Simulation summary

1. ScTiCu (P-62m): r2SCAN net magnetization 0.37 μ_B/atom
2. Al2CrFe5 (I4/mmm, #139), +2.4% uniaxial strain parallel to [001]: WC net magnetization 0.49 μ_B/atom
3. manganese sulfide (P42/mnm, #136): LDA net magnetization 0.00 μ_B/atom
4. AlMnRuZr (F-43m, #216): PBEsol net magnetization 0.49 μ_B/atom
5. Au6CoMnNi (Cm, #8): PBEsol net magnetization 0.69 μ_B/atom
6. Al4Fe2Mn (R-3m, #166), 20 GPa: AM05 (remark: doubtful) net magnetization 0.31 μ_B/atom
7. FePd3B4 (Pmm2), spins up-up-down: AM05 net magnetization 0.05 μ_B/atom
8. neptunium dihydride (Fm-3m, #225), (001) in-plane biaxial strain of +0.8%: HSE06 (remark: not the ground state) net magnetization 1.18 μ_B/atom
9. YUO4 (I41/amd): PBEsol+SOC (remark: doubtful) net magnetization 0.10 μ_B/atom
10. CoZn (P4/mmm, #123): vdW-DF-cx (remark: doubtful) net magnetization 0.53 μ_B/atom
11. Cu7Ti (Fm-3m, #225): r2SCAN net magnetization 0.13 μ_B/atom
12. Fe3InMg2 (R-3m, #166): r2SCAN net magnetization 1.30 μ_B/atom